* perovskite YGaO3 (space group Pnma), Si on Ga's site: DD-RSH-CAM transition level above valence band (+1/0) 6.98 eV, transition level below conduction band (+1/0) 0.02 eV
* LaRhSi (space group P2$_{1}$3): DFT (r2SCAN) volume 21.8 Å³ per atom
* V$_{6}$MoMn (space group P4/mmm), (001) face, outermost layer VMo, subsurface 2 V and, on the other side, outermost layer 2 V, subsurface VMn: DFT (r2SCAN) mean surface energy 2.72 J/m², mean tensile surface stress averaged over directions 2.4 N/m
* Gd$_{2}$WO$_{6}$ (space group P2$_{1}$2$_{1}$2$_{1}$), gadolinium–tungsten anti-site defect pair, charge: 0: DFT (r2SCAN) energy to exchange two nearby atoms 3.37 eV
* SrGe$_{2}$F$_{6}$ (space group C2/m), (201) face, outermost layer F, subsurface GeF$_{2}$, from the bulk band edges: r²SCAN+rVV10 electron affinity 2.38 eV
* CoAl$_{1-x}$Ga$_{x}$ (x = 0.5) (space group Pm$\bar{3}$m), chemically disordered alloy: DFT (r2SCAN) energy of formation -0.36 eV per atom
* ZnGeAs0.75P1.25 (space group I-42d), random alloy: hybrid DFT (HSE06) gaps to the conduction edge at other points (near k = (0.14, 0, 1)) 1.73 eV
* CuMnSbO$_{6}$ (space group P4$_{2}$nm), (100) face, outermost layer 3 O, subsurface CuMnSb, pattern: 2 of 2 that end so: r²SCAN+U surface energy 1.24 J/m²